According to PBE0-D3(BJ)/SMD//B3LYP-D4, the aqueous cleavage of the Si-C bond of SiF3-C6H5 (a cluster model of a low-k film, as made or after a plasma) by acid hydrolysis with H3O⁺ (3 further explicit waters, etchant at 1 mol/L, associative path) (remark: this method missed its lab check; probably too high, as the hydronium must stay beside the bond) has a Gibbs energy barrier at 25 °C (largest rise from the reactants or any minimum reached first) of 141.1 kJ/mol and a log10 of the Eyring rate per bond in s⁻¹ (25 °C, 1 mol/L of etchant) of -11.9.

At the optB88-vdW//rev-vdW-DF2 level, the reaction SiH3CH3* → CH3* + SiH3* on Si-terminated tetragonal MoSi2(112) precovered with 19.4 Mo per nm² (1.24 nm² cell) (remark: the same calculation in rev-vdW-DF2 missed its lab check on clean surfaces' barriers; the clean surface was searched harder than the layer; it binds differently on the clean surface) shows an energy of the transition state less that on the clean surface, both relative to the gas of -2.49 eV.